+1% strained Os(0001) at 1000 Pa and 25 °C
functional: PBE
remark: counted from water less hydrogen
energy of adsorbed O: -0.13 eV